{"compound": "rutile TiO2", "space_group": "P42/mnm", "system": "Rh on Ti's site, net spin 3 μB at charge +2 and 2 μB at charge +1", "method": "HSE06", "remark": "depends on the cell's size; the host also self-traps holes; from an extrapolated curve; such barriers missed their lab check, and real ones can be far lower", "classical capture barrier from the configuration-coordinate curves (hole capture at charge +1) [eV]": 0.10, "Marcus capture barrier (hole capture at charge +1) [eV]": 0.06}
{"compound": "4H-SiC", "space_group": "P63mc", "system": "S on C's site next to interstitial N, on the hexagonal site of C, net spin 1 μB at charge 0 and 0 μB at charge -1, in a metastable form at charge -1", "method": "HISS", "remark": "one charge is never the lowest (negative U); such barriers missed their lab check, and real ones can be far lower", "classical capture barrier from the configuration-coordinate curves (electron capture at charge 0) [eV]": 0.06, "Marcus capture barrier (electron capture at charge 0) [eV]": 0.07}
{"compound": "beta-gallium(III) oxide", "system": "pair made of a sulfur-for-oxygen substitution and an interstitial hydrogen atom, O site with Ga coordination number 3 and average bond distance 1.91 Å, supercell moment 1 μB for charge +2, 0 μB for charge +1", "method": "r2SCAN", "remark": "one charge is never the lowest (negative U); the pair isn't bound at some charges; the host also self-traps holes; from an extrapolated curve; such barriers missed their lab check, and real ones can be far lower", "classical capture barrier from the configuration-coordinate curves (hole capture at charge +1) [eV]": 0.15, "Marcus capture barrier (hole capture at charge +1) [eV]": 0.16}
{"compound": "HZO", "space_group": "Pc", "system": "scandium-for-hafnium substitution, total magnetization (μB): 1 for q = 0, 0 for q = -1", "method": "r2SCAN", "remark": "the same atoms are lower as another defect; the host also self-traps holes; from an extrapolated curve; such barriers missed their lab check, and real ones can be far lower", "classical capture barrier from the configuration-coordinate curves (hole capture at charge -1) [eV]": 0.15, "Marcus capture barrier (hole capture at charge -1) [eV]": 0.17}
{"compound": "alpha-quartz silica", "system": "pair made of a carbon-for-oxygen substitution and a fluorine-for-oxygen substitution, total magnetization (μB): 1 for q = 0, 0 for q = -1", "method": "HSE06", "remark": "such barriers missed their lab check, and real ones can be far lower", "classical capture barrier from the configuration-coordinate curves (electron capture at charge 0) [eV]": 0.99, "Marcus capture barrier (electron capture at charge 0) [eV]": 1.01, "Marcus capture barrier (hole capture at charge -1) [eV]": 2.25}
{"compound": "corundum (aluminum oxide)", "system": "pair made of a hafnium-for-aluminum substitution and an interstitial hydrogen atom, M_tot = 0 μ_B at q = +2, M_tot = 1 μ_B at q = +1, metastable state at q = +1", "method": "r2SCAN", "remark": "one charge is never the lowest (negative U); the pair isn't bound at some charges; from an extrapolated curve; such barriers missed their lab check, and real ones can be far lower", "classical capture barrier from the configuration-coordinate curves (electron capture at charge +2) [eV]": 0.01, "Marcus capture barrier (electron capture at charge +2) [eV]": 0.01}
{"compound": "HfO2", "space_group": "Pca21", "system": "In on Hf's site, net spin 1 μB at charge -2 and 0 μB at charge -3", "method": "r2SCAN", "remark": "one charge is never the lowest (negative U); the same atoms are lower as another defect; one vibration describes it poorly; such barriers missed their lab check, and real ones can be far lower", "classical capture barrier from the configuration-coordinate curves (electron capture at charge -2) [eV]": 0.20}
{"compound": "silicon", "system": "pair made of a substitutional antimony atom and a native silicon interstitial, M_tot = 0 μ_B at q = +1, M_tot = 1 μ_B at q = 0, metastable state at q = +1", "method": "r2SCAN", "remark": "it has rearranged away from the named sites; one charge would lose its carrier to a band; such barriers missed their lab check, and real ones can be far lower", "classical capture barrier from the configuration-coordinate curves (hole capture at charge 0) [eV]": 0.04, "Marcus capture barrier (hole capture at charge 0) [eV]": 0.04}